{"formula": "HfZrFeSi2", "sg": "C2/m", "xc": "r2SCAN", "average net Bader charge per Hf atom [e]": 1.36, "average net Bader charge per Zr atom [e]": 1.50, "average net Bader charge per Fe atom [e]": -0.52, "average net Bader charge per Si atom [e]": -1.17}
{"formula": "LiSrTa2O6F", "sg": "Imma", "xc": "r2SCAN", "average net Bader charge per Li atom [e]": 0.94, "average net Bader charge per Sr atom [e]": 1.68, "average net Bader charge per Ta atom [e]": 3.07, "average net Bader charge per O atom [e]": -1.31, "average net Bader charge per F atom [e]": -0.88}
{"formula": "LaAcCuS4", "sg": "P21/m", "xc": "r2SCAN", "average net Bader charge per La atom [e]": 1.91, "average net Bader charge per Cu atom [e]": 0.48, "average net Bader charge per Ac atom [e]": 2.09, "average net Bader charge per S atom [e]": -1.12}
{"formula": "LaAgTa2O7", "sg": "I-4m2", "xc": "r2SCAN", "average net Bader charge per Ag atom [e]": 0.73, "average net Bader charge per La atom [e]": 2.20, "average net Bader charge per Ta atom [e]": 2.98, "average net Bader charge per O atom [e]": -1.27}
{"formula": "Rh2MnAl", "sg": "P4/mmm", "xc": "r2SCAN", "average net Bader charge per Rh atom [e]": -1.44, "average net Bader charge per Mn atom [e]": 0.83, "average net Bader charge per Al atom [e]": 2.05}
{"formula": "Ti2Te3", "sg": "R-3", "xc": "r²SCAN+rVV10", "average net Bader charge per Ti atom [e]": 1.38, "average net Bader charge per Te atom [e]": -0.92}
{"formula": "La6PtAs2Se3", "sg": "C2/m", "xc": "r²SCAN+rVV10", "average net Bader charge per La atom [e]": 1.61, "average net Bader charge per Pt atom [e]": -1.87, "average net Bader charge per As atom [e]": -1.77, "average net Bader charge per Se atom [e]": -1.42}
{"formula": "BaIrTeO6", "sg": "P312", "xc": "r2SCAN", "average net Bader charge per Ba atom [e]": 1.72, "average net Bader charge per Ir atom [e]": 1.82, "average net Bader charge per Te atom [e]": 3.27, "average net Bader charge per O atom [e]": -1.13}
{"formula": "Ti5CoZn4", "sg": "P4/mmm", "xc": "r2SCAN", "average net Bader charge per Ti atom [e]": 1.12, "average net Bader charge per Co atom [e]": -1.34, "average net Bader charge per Zn atom [e]": -1.07}
{"formula": "Ni2Pd3Pt", "sg": "C2/m", "xc": "r2SCAN", "average net Bader charge per Ni atom [e]": 0.37, "average net Bader charge per Pd atom [e]": -0.09, "average net Bader charge per Pt atom [e]": -0.47}
{"formula": "Ba3(BO3)2", "sg": "C2/m", "xc": "r2SCAN", "average net Bader charge per Ba atom [e]": 1.61, "average net Bader charge per B atom [e]": 2.39, "average net Bader charge per O atom [e]": -1.60}
{"formula": "Bi3Te2Se", "sg": "P-3m1", "xc": "r²SCAN+rVV10", "average net Bader charge per Bi atom [e]": 0.60, "average net Bader charge per Te atom [e]": -0.57, "average net Bader charge per Se atom [e]": -0.65}